Calculated properties

YSc2InN4 (I-4m2), -2% uniaxial strain along [001]; PBEsol; strain energy per atom: 4.920 meV/atom; uniaxial stress (+ tensile, − compressive): -6.427 GPa
ordered WS0.75Se1.25 (#8), [010] axis strained uniaxially by +3%; GFN1-xTB (tight binding); strain energy per atom: 8.568 meV/atom; uniaxial stress (+ tensile, − compressive): 4.864 GPa
wurtzite InAs (P63mc), -0.5% biaxial strain in the (0001) plane; PBEsol; strain energy per atom: 0.706 meV/atom; average in-plane normal stress (+ tensile, − compressive): -0.607 GPa
Sc2Ge2Te5 (#164), ε_biax = +2.4% in the (0001) plane; rev-vdW-DF2; strain energy per atom: 7.893 meV/atom; average in-plane normal stress (+ tensile, − compressive): 1.828 GPa
Fe3Ni2 (#12), [001] axis strained uniaxially by -2.25%; PBEsol (remark: doubtful); strain energy per atom: 6.618 meV/atom
Ga3NO3 (#176), (0001) biaxial strain, ε∥ = +1%, ε⊥ = 0; GFN1-xTB (tight binding); strain energy per atom: 1.981 meV/atom; average in-plane normal stress (+ tensile, − compressive): 2.198 GPa
wurtzite magnesium telluride (#186), (11-20) biaxial strain, ε∥ = +2.4%, ε⊥ = 0; r²SCAN+rVV10; strain energy per atom: 9.967 meV/atom; average in-plane normal stress (+ tensile, − compressive): 1.931 GPa
stannite Cu2CdSnTe4, (001) biaxial strain, ε∥ = +2.4%, ε⊥ = 0; PBEsol; strain energy per atom: 10.58 meV/atom; average in-plane normal stress (+ tensile, − compressive): 2.375 GPa